Calculated properties

When a substitutional Sc impurity in Co (space group No. 225) (substitution level 1/27) is calculated with PBEsol (remark: doubtful), the net spin moment of the cell is 39.78 μB.

We ran HSE06 on a neutral vacancy on the As sublattice (site 1 of 4) in indium gallium arsenide (InGaAs$_{2}$) (space group No. 146) (32-atom simulation cell) (remark: doubtful) and found that its net spin moment of the cell is 0.250 μB and its largest spin moment on one atom is 0.020 μB.

We ran PBEsol on Ti incorporated on the Mn sublattice in manganese aluminum boride (Mn$_{2}$AlB$_{2}$) (space group No. 127) (substitution level 1/12) and found that its density of states within about 0.4 eV of the Fermi level is 0.510 states/eV per atom, its spin polarisation near the Fermi level is 26.17 %, its net spin moment of the cell is 4.527 μB and its largest spin moment on one atom is 0.645 μB.

We ran r2SCANh on Ca substituting for Mg in Mg2MnO3 (space group C2/m) (1 in 8) and found that its calculated widest gap near the Fermi level is 3.358 eV, its calculated gap between filled and empty levels is 3.358 eV, its net spin moment of the cell is 0.000 μB and its largest spin moment on one atom is 4.412 μB.

We ran SOGGA11 on a neutral Pd-on-Mg antisite in MgPtPdAg (space group Pmmm) (32-atom cell) and found that its density of states within about 0.4 eV of the Fermi level is 0.489 states/eV per atom.

When the (101) surface of scheelite SrWO$_{4}$ (space group No. 88) (thickness t = 9.8 Å) is calculated with HISS, the calculated smallest direct gap is 6.842 eV.

When intermetallic TaNb$_{4}$ (space group No. 87) is calculated with r2SCAN, the volume is 18.0 Å³ per atom.

When Y incorporated on the Ba sublattice (14-fold site) in intermetallic Ba$_{4}$SrInAl$_{5}$ (space group No. 187) (substitution level 1/12) is calculated with r2SCAN, the density of states within about 0.4 eV of the Fermi level is 0.599 states/eV per atom.

When HfZrTaTe4Se2 (space group Cm) is calculated with HSE06+D3(BJ), the volume is 25.3 Å³ per atom.

When In$_{4}$Al$_{3}$AsSb$_{6}$ (space group No. 1) is calculated with HSE06, the calculated widest gap near the Fermi level is 0.859 eV and the calculated gap between filled and empty levels is 0.859 eV.

We ran r2SCAN+SOC on the (101) surface of intermetallic Hf$_{2}$Rh$_{2}$Au (space group No. 127) (thickness t = 10.3 Å) (remark: doubtful) and found that its density of states within about 0.2 eV of the Fermi level is 0.588 states/eV per atom.

We ran LDA on a neutral vacancy on the In sublattice in intermetallic AgIn$_{2}$Ga$_{9}$ (space group No. 123) (24-atom cell, μ$_{i}$ = μ$_{i}$(pure element)) (remark: doubtful: it includes the strain energy of another functional's geometry) and found that its defect formation energy is 0.78 eV.

We ran HSE06 on the (010) surface of bismuth indium sulfide (Bi$_{3}$InS$_{6}$) (space group No. 11) (thickness t = 6.0 Å) and found that its ionization potential is 6.20 eV.

We ran HSE03 on Ag$_{6}$AsPSe$_{8}$ (space group No. 6) and found that its calculated band gap is 0.92 eV.

When the (0001) surface of intermetallic Sc$_{4}$RhNi$_{2}$ (space group No. 166) (thickness t = 7.2 Å) is calculated with PBEsol, the density of states within about 0.2 eV of the Fermi level is 0.685 states/eV per atom.

When the (11$\bar{2}$0) surface of indium chromium oxide (InCrO$_{2}$) (space group No. 166) (thickness t = 9.0 Å) is calculated with r2SCAN, the net moment is 0.75 μB per atom.